DFT results

- Sr4N2S (Cmcm), holes: HSE06 + spin-orbit coupling thermopower at 600 K for a doping level of 1e+18 cm⁻³ 650 μV K⁻¹, thermopower at 600 K for a doping level of 1e+19 cm⁻³ 452 μV K⁻¹, thermopower at 600 K for a doping level of 1e+20 cm⁻³ 260 μV K⁻¹, thermopower at 600 K for a doping level of 1e+21 cm⁻³ 108 μV K⁻¹
- LiSr2NH2 (Pnma, orthorhombic), hole-type charge carriers: HSE06 + spin-orbit coupling (remark: The holes are so heavy that they may hop rather than move in bands, which the calculation assumes) thermopower at 600 K for a doping level of 1e+18 cm⁻³ 847 μV K⁻¹, thermopower at 600 K for a doping level of 1e+19 cm⁻³ 649 μV K⁻¹, thermopower at 600 K for a doping level of 1e+20 cm⁻³ 450 μV K⁻¹, thermopower at 600 K for a doping level of 1e+21 cm⁻³ 251 μV K⁻¹
- ordered Ga0.25Al0.75P (P-43m, cubic), hole-type charge carriers: r2SCAN + spin-orbit coupling thermopower at 600 K for a doping level of 1e+18 cm⁻³ 675 μV K⁻¹, thermopower at 600 K for a doping level of 1e+19 cm⁻³ 477 μV K⁻¹, thermopower at 600 K for a doping level of 1e+20 cm⁻³ 282 μV K⁻¹, thermopower at 600 K for a doping level of 1e+21 cm⁻³ 110 μV K⁻¹
- Bi3(TeO6)(BO3) (P63, hexagonal), hole-type charge carriers: r2SCAN + spin-orbit coupling thermopower at 600 K for a doping level of 1e+18 cm⁻³ 706 μV K⁻¹, thermopower at 600 K for a doping level of 1e+19 cm⁻³ 508 μV K⁻¹, thermopower at 600 K for a doping level of 1e+20 cm⁻³ 314 μV K⁻¹, thermopower at 600 K for a doping level of 1e+21 cm⁻³ 144 μV K⁻¹
- AuRhS2 (R-3m), holes: r2SCAN + spin-orbit coupling (remark: The undoped crystal's own electrons and holes change the coefficient by 10 μV/K or more up to 10¹⁸ per cm³ at 600 K and up to 10¹⁹ at 900 K, and the second set's often at heavier doping and lower temperature too. Those values, of which some even have their sign reversed, hang on the gap, and on giving electrons and holes the same relaxation time. r2SCAN usually makes a gap too narrow. HSE06 gives these bands a gap of 1.53 eV) thermopower at 600 K for a doping level of 1e+18 cm⁻³ 730 μV K⁻¹, thermopower at 600 K for a doping level of 1e+19 cm⁻³ 549 μV K⁻¹, thermopower at 600 K for a doping level of 1e+20 cm⁻³ 351 μV K⁻¹, thermopower at 600 K for a doping level of 1e+21 cm⁻³ 155 μV K⁻¹
- Zn3Ti2O7 (Cmc21, orthorhombic), conduction-band electrons: r2SCAN + spin-orbit coupling thermopower at 600 K for a doping level of 1e+18 cm⁻³ -813 μV K⁻¹, thermopower at 600 K for a doping level of 1e+19 cm⁻³ -615 μV K⁻¹, thermopower at 600 K for a doping level of 1e+20 cm⁻³ -417 μV K⁻¹, thermopower at 600 K for a doping level of 1e+21 cm⁻³ -229 μV K⁻¹
- AgGaTeS (Cc, monoclinic), conduction-band electrons: r2SCAN + spin-orbit coupling thermopower at 600 K for a doping level of 1e+18 cm⁻³ -331 μV K⁻¹, thermopower at 600 K for a doping level of 1e+19 cm⁻³ -153 μV K⁻¹, thermopower at 600 K for a doping level of 1e+20 cm⁻³ -49 μV K⁻¹
- Cs2HgO2 (I4/mmm), electrons: r2SCAN + spin-orbit coupling thermopower at 600 K for a doping level of 1e+18 cm⁻³ -739 μV K⁻¹, thermopower at 600 K for a doping level of 1e+19 cm⁻³ -541 μV K⁻¹, thermopower at 600 K for a doping level of 1e+20 cm⁻³ -345 μV K⁻¹, thermopower at 600 K for a doping level of 1e+21 cm⁻³ -166 μV K⁻¹
- CoInTeO6 (P312, trigonal), conduction-band electrons: r2SCAN+U + spin-orbit coupling thermopower at 600 K for a doping level of 1e+18 cm⁻³ -443 μV K⁻¹, thermopower at 600 K for a doping level of 1e+19 cm⁻³ -250 μV K⁻¹, thermopower at 600 K for a doping level of 1e+20 cm⁻³ -92 μV K⁻¹
- SbAs3Se6 (P21/m, monoclinic), hole-type charge carriers: HSE06 + spin-orbit coupling thermopower at 600 K for a doping level of 1e+18 cm⁻³ 622 μV K⁻¹, thermopower at 600 K for a doping level of 1e+19 cm⁻³ 425 μV K⁻¹, thermopower at 600 K for a doping level of 1e+20 cm⁻³ 230 μV K⁻¹, thermopower at 600 K for a doping level of 1e+21 cm⁻³ 62 μV K⁻¹
- NbS3-I, hole-type charge carriers: r2SCAN + spin-orbit coupling (remark: The undoped crystal's own electrons and holes change the coefficient by 10 μV/K or more up to 10¹⁹ per cm³ at 600 K and up to 10²⁰ at 900 K, and the second set's often at heavier doping and lower temperature too. Those values, of which some even have their sign reversed, hang on the gap, and on giving electrons and holes the same relaxation time. r2SCAN usually makes a gap too narrow. HSE06 gives these bands a gap of 1.09 eV) thermopower at 600 K for a doping level of 1e+18 cm⁻³ -234 μV K⁻¹, thermopower at 600 K for a doping level of 1e+19 cm⁻³ 254 μV K⁻¹, thermopower at 600 K for a doping level of 1e+20 cm⁻³ 346 μV K⁻¹, thermopower at 600 K for a doping level of 1e+21 cm⁻³ 154 μV K⁻¹
- trechmannite (AgAsS2), conduction-band electrons: r2SCAN + spin-orbit coupling thermopower at 600 K for a doping level of 1e+18 cm⁻³ -712 μV K⁻¹, thermopower at 600 K for a doping level of 1e+19 cm⁻³ -514 μV K⁻¹, thermopower at 600 K for a doping level of 1e+20 cm⁻³ -314 μV K⁻¹, thermopower at 600 K for a doping level of 1e+21 cm⁻³ -102 μV K⁻¹
- MgTe (R3m), electrons: HSE06 + spin-orbit coupling thermopower at 600 K for a doping level of 1e+18 cm⁻³ -370 μV K⁻¹, thermopower at 600 K for a doping level of 1e+19 cm⁻³ -185 μV K⁻¹, thermopower at 600 K for a doping level of 1e+20 cm⁻³ -93 μV K⁻¹
- 9R perovskite BaSiO3, hole-type charge carriers: r2SCAN + spin-orbit coupling thermopower at 600 K for a doping level of 1e+18 cm⁻³ 682 μV K⁻¹, thermopower at 600 K for a doping level of 1e+19 cm⁻³ 484 μV K⁻¹, thermopower at 600 K for a doping level of 1e+20 cm⁻³ 289 μV K⁻¹, thermopower at 600 K for a doping level of 1e+21 cm⁻³ 119 μV K⁻¹
- alpha-Hf2O(PO4)2, hole-type charge carriers: HSE06 + spin-orbit coupling thermopower at 600 K for a doping level of 1e+18 cm⁻³ 777 μV K⁻¹, thermopower at 600 K for a doping level of 1e+19 cm⁻³ 578 μV K⁻¹, thermopower at 600 K for a doping level of 1e+20 cm⁻³ 380 μV K⁻¹, thermopower at 600 K for a doping level of 1e+21 cm⁻³ 186 μV K⁻¹
- Sc3IrC4 (C2/m, monoclinic), conduction-band electrons: r2SCAN + spin-orbit coupling (remark: The undoped crystal's own electrons and holes change the coefficient by 10 μV/K or more up to 10²¹ per cm³ at 300 K, up to 10²¹ at 600 K and up to 10²¹ at 900 K, and the second set's often at heavier doping and lower temperature too. Those values, of which some even have their sign reversed, hang on the overlap, and on giving electrons and holes the same relaxation time. r2SCAN can close a real gap) thermopower at 600 K for a doping level of 1e+18 cm⁻³ 20 μV K⁻¹, thermopower at 600 K for a doping level of 1e+19 cm⁻³ 20 μV K⁻¹, thermopower at 600 K for a doping level of 1e+20 cm⁻³ 17 μV K⁻¹, thermopower at 600 K for a doping level of 1e+21 cm⁻³ -16 μV K⁻¹